AgCuHgGeTe4 (Ama2) by r2SCAN → density of states within about 0.4 eV of the Fermi level 0.380 states/eV per atom
BiSnIn (Pnma, orthorhombic) by LAK → density of states within about 0.4 eV of the Fermi level 0.503 states/eV per atom
NbCaO2 (R-3m, rhombohedral) by TASK → density of states within about 0.4 eV of the Fermi level 0.271 states/eV per atom
MoTa4SSe9 (R3m, rhombohedral), biaxially strained by +2.4% in the (0001) plane by rVV10 → density of states within about 0.4 eV of the Fermi level 0.582 states/eV per atom, energy relative to the unstrained cell 14.93 meV/atom, mean in-plane stress, positive in tension 4.345 GPa
Pt2Ni3TiAl6 (Amm2) by LDA → density of states within about 0.4 eV of the Fermi level 0.473 states/eV per atom
Ni6TiHf4Mg (Imm2, orthorhombic) by vdW-DF2 → density of states within about 0.4 eV of the Fermi level 0.818 states/eV per atom
MgPd4Zn2Ga (Cmmm), at 4 GPa by r2SCAN → density of states within about 0.4 eV of the Fermi level 0.290 states/eV per atom
WTa3As4 (Pm, monoclinic) by TM → density of states within about 0.4 eV of the Fermi level 0.400 states/eV per atom
Al3PtMn2 (Pmmm, orthorhombic), udud magnetic order by LDA → density of states within about 0.4 eV of the Fermi level 0.621 states/eV per atom, largest spin moment on one atom 1.699 μB
Pd7GeSi6 (P4/mmm, tetragonal), same cell size and shape as Co7GeSi6 by vdW-DF2 → density of states within about 0.4 eV of the Fermi level 0.245 states/eV per atom
Bi2SbS4 (Imma, orthorhombic), -1% [100] uniaxial strain by r2SCAN → density of states within about 0.4 eV of the Fermi level 0.312 states/eV per atom
AuAgMo16 (C2/m, monoclinic) by r2SCAN → density of states within about 0.4 eV of the Fermi level 0.813 states/eV per atom